{"formula": "SrGa6", "sg": "P4/mmm", "case": "neutral Ga vacancy (5-fold site), 28-atom cell, Ga-rich", "xc": "PET-OMat-S (machine-learned potential)", "formation enthalpy [eV]": 0.83}
{"formula": "HfZrNi4", "sg": "F-43m", "case": "neutral Ni vacancy, 24-atom cell", "xc": "r²SCAN", "average DOS within approximately ±0.4 eV of the Fermi level [states/eV per atom]": 0.845}
{"formula": "VW2Ta2C5(110) surface", "sg": "I4/mmm", "case": "film thickness 4.4 Å", "xc": "HISS", "remark": "doubtful: it includes the strain energy of another functional's geometry", "γ_surf [J m⁻²]": 1.57}
{"formula": "Co2V3Zr", "sg": "Fmm2", "xc": "GGA-PBEsol", "average DOS within approximately ±0.4 eV of the Fermi level [states/eV per atom]": 1.220}
{"formula": "Pd5ScSi", "sg": "P4/mmm", "case": "neutral missing Sc atom (VSc), 28 atoms/cell", "xc": "N12", "average DOS within approximately ±0.4 eV of the Fermi level [states/eV per atom]": 0.370}
{"formula": "Bi5Sb3O14", "sg": "P-1", "xc": "GGA-PBEsol", "onset of the high-absorption region (α ≥ 10/μm) [eV]": 2.744, "optical reflectivity at a wavelength of 589 nm [%]": 20.46, "589 nm refractive index": 2.622, "extinction coefficient k at 589 nm": 0.259, "193 nm refractive index": 2.182, "extinction coefficient k at 193 nm": 1.565}
{"formula": "double perovskite NaCs2SbCl6", "sg": "Fm-3m", "case": "neutral missing Sb atom (VSb), 40 atoms/cell", "xc": "DD-r²SCANH", "calculated max. energy gap near E_F [eV]": 3.056, "calculated E_LUMO − E_HOMO [eV]": 2.217, "M_tot per cell [μ_B]": 1, "largest single-site spin moment (m_max) [μ_B]": 0.263}
{"formula": "Zn3NiPt", "sg": "C2/c", "xc": "r²SCAN", "V/N [Å³/atom]": 13.1}